First-principles data

β-Si3N4(0001) with 6.0 OH and 6.0 NH per nm², one impact of a neutral 25 eV Ar atom, incident along the normal, aimed at a point 0.1 Å from the highest Si atom, on a line that passes 0.96 Å from O 1.2 Å above the top and 1.84 Å from H 1.1 Å above the top, slab at 0 K, depths below the host's highest atom, negative above it | r2SCAN molecular dynamics (remark: the total energy wasn't well conserved; one trajectory, not a mean) | kinetic energy of the projectile (at 38.8 fs) 2.86 eV | kinetic energy of the projectile (at 61.3 fs) 1.80 eV | kinetic energy of the projectile (at 79.3 fs) 3.14 eV | kinetic energy of the projectile (at 94.2 fs) 4.09 eV | kinetic energy of the projectile (at 107.4 fs) 4.55 eV | kinetic energy of the projectile (at 120.9 fs) 4.63 eV